DFT results

bare Ru(0001) surface, reaction C4H9S* + H2O → BuSH + OH* at a full inhibitor layer of butanethiol (bound by BuSH → C4H9S* + ½ H2; 5.7 per nm²), 1.57 nm² cell | r²SCAN+rVV10 | H-S distance at the transition state (a bond that the reaction forms): 1.37 Å | O-H distance at the transition state (a bond that the reaction breaks): 1.80 Å | S-Ru distance at the transition state (a bond that the reaction breaks, shortest of 3): 2.29 Å | S-Ru distance at the transition state (a bond that the reaction breaks, longest of 3): 2.94 Å | lower bound on the transition state's imaginary frequency: 163 cm-1 | zero-point correction to the transition-state energy (relative to the separated reactants): 0.03 eV
amorphous Al2O3 surface with an OH density of 7.2 nm⁻², reaction CH3S* + H2 → MeSH + H* at a full inhibitor layer of methanethiol (bound by MeSH + OH* → CH3S* + H2O; 4.5 per nm²), 1.11 nm² cell | r²SCAN+rVV10 (remark: one patch of a glass that a learned potential made; the slab has a lower form) | H-S distance at the transition state (a bond that the reaction forms): 1.61 Å | H-Al distance at the transition state (a bond that the reaction forms): 1.73 Å | H-H distance at the transition state (a bond that the reaction breaks): 1.03 Å | S-Al distance at the transition state (a bond that the reaction breaks): 2.86 Å | lower bound on the transition state's imaginary frequency: 531 cm-1 | zero-point correction to the transition-state energy (relative to the separated reactants): 0.09 eV
hydroxylated m-ZrO2(-111) surface (4.5 bridging OH/nm²), reaction C4H9S* + H2O → BuSH + OH* at a full inhibitor layer of butanethiol (bound by BuSH + OH* → C4H9S* + H2O; 3.0 per nm²), 1.33 nm² cell | r²SCAN+rVV10 | H-S distance at the transition state (a bond that the reaction forms): 1.51 Å | O-Zr distance at the transition state (a bond that the reaction forms): 2.27 Å | O-H distance at the transition state (a bond that the reaction breaks): 1.34 Å | S-Zr distance at the transition state (a bond that the reaction breaks, shorter of two): 3.17 Å | S-Zr distance at the transition state (a bond that the reaction breaks, longer of two): 4.62 Å | lower bound on the transition state's imaginary frequency: 311 cm-1
amorphous TiO2 surface with an OH density of 4.1 nm⁻², reaction C4H9S* + H* → BuSH at a full inhibitor layer of butanethiol (bound by BuSH + OH* → C4H9S* + H2O; 2.7 per nm²), 1.46 nm² cell | r²SCAN+rVV10 (remark: one patch of a glass that a learned potential made; the reference surface relaxed to a lower form) | H-S distance at the transition state (a bond that the reaction forms): 1.81 Å | O-H distance at the transition state (a bond that the reaction breaks): 1.10 Å | S-Ti distance at the transition state (a bond that the reaction breaks): 2.56 Å | lower bound on the transition state's imaginary frequency: 355 cm-1 | zero-point correction to the activation barrier: -0.13 eV